DFT results

Formula & Symmetry & Case & Functional & Remark & Result \\
\hline
MoSn2 & Fddd & - & DFT-HSE06 & - & volume per atom 20.5 Å^3/atom \\
trigonal HfS3TaTe & P3m1 & - & DFT-r2SCAN & doubtful: it includes the strain energy of another functional's geometry & E$_f$ -1.21 eV atom⁻¹ \\
Ta & R-3m & - & r²SCAN+rVV10 & - & density of states N(E) averaged over approximately E$_F$ ± 0.2 eV 1.259 states/eV per atom; average band velocity magnitude at E$_F$ 3.857 10⁵ m/s \\
Ir$_2$CoCr$_{13}$ & P4/mmm & - & DFT-PBEsol & doubtful & transverse elastic wave velocity in the polycrystal 3.568 km/s; Θ$_D$ (elastic) 521.3 K \\
ZrSi2-type HfGe$_2$ & - & +3% [100] uniaxial strain & DFT-PBEsol & - & density of states N(E) averaged over approximately E$_F$ ± 0.2 eV 0.278 states/eV per atom; strain energy per atom 7.205 meV/atom; stress along the uniaxial loading direction (positive for tension) 4.530 GPa \\
Ga$_2$Co & P4/mmm & - & DFT-PBEsol & - & volume per atom 14.7 Å^3/atom \\
ordered Cs$_2$Cd$_{0.5}$Zn$_{0.5}$Ge & C2/m & - & PBEsol+D3(BJ) & doubtful: it includes the strain energy of another functional's geometry & E$_f$ -0.16 eV atom⁻¹ \\
Pb$_3$Ru$_4$Mn & I4/mmm & (001) plane strained biaxially by +1.6% & DFT-r2SCAN & - & volume per atom 17.3 Å^3/atom \\
TlFe$_6$Ge & P4/mmm & - & DFT-PBEsol & - & density of states N(E) averaged over approximately E$_F$ ± 0.2 eV 0.572 states/eV per atom; degree of spin polarisation around E$_F$ -60.06 %; largest atomic spin magnetic moment 2.457 μB \\
ordered ScTe$_{0.5}$S$_{0.5}$ & R$\bar{3}$m & lattice parameters set to Y$_2$TeS values & PBEsol+U & - & density of states N(E) averaged over approximately E$_F$ ± 0.2 eV 0.534 states/eV per atom; average band velocity magnitude at E$_F$ 2.376 10⁵ m/s \\
ordered SrZr$_{0.5}$Ti$_{0.5}$O$_3$ & Fm$\bar{3}$m & - & DFT-r2SCAN & - & conduction-band effective mass 0.64 m₀ \\
La3AsS & P21/m & - & DFT-PBEsol & - & density of states N(E) averaged over approximately E$_F$ ± 0.2 eV 0.874 states/eV per atom \\
V$_2$PtGe$_4$ & R$\bar{3}$m & - & r²SCAN+rVV10 & - & magnetization M 0.44 Bohr magnetons per atom \\
ordered Hf$_{0.5}$Zr$_{0.5}$CuGa & P$\bar{6}$m2 & +0.5% [0001] uniaxial strain & DFT-r2SCAN & - & unit-cell parameter a 4.184 Å; cell parameter along the c axis 12.87 Å; ρ 9.127 g/cm^3; mean nearest-neighbour (NN) spacing 2.567 Å; smallest first-neighbour distance of copper 2.416 Å; first-shell Cu bond distance (max.) 2.420 Å \\
Al$_6$NiTi & C2 & - & DFT (LDA) & - & calculated band gap 0.00 eV \\
Cs2NaP & P63/mmc & on the lattice of Rb2NaP & DFT-PBEsol & - & arithmetic mean of the Voigt and Reuss shear moduli 11.45 GPa; Young's modulus E in the Hill approximation 29.63 GPa; elastic stiffness coefficient c$_{11}$ 37.44 GPa; elastic stiffness coefficient c$_{12}$ 19.08 GPa; elastic stiffness coefficient c$_{13}$ 16.41 GPa \\